When MgCo6Si4Ge2 (P3m1) (-2% biaxial strain in the (0001) plane) is calculated with r²SCAN, the volume is 12 Å³ per atom.